DFT results

MoS2Te2W (space group P-6m2), neutral Te on the W site, vs. pure elements, 24 atoms/cell | optB86b-vdW (remark: doubtful: it includes the strain energy of another functional's geometry) | formation energy 4.05 eV
In4S5Se (space group C2) | PBE (remark: doubtful) | Hill shear modulus 20.41 GPa | isotropic Young's modulus in the Voigt–Reuss–Hill (VRH) scheme 55.34 GPa | Poisson's ratio from the Hill-averaged bulk and shear moduli 0.356 | speed of sound (longitudinal, polycrystalline) 4.300 km s⁻¹ | shear sound speed (polycrystalline) 2.035 km s⁻¹ | Debye temperature derived from elastic moduli 237.9 K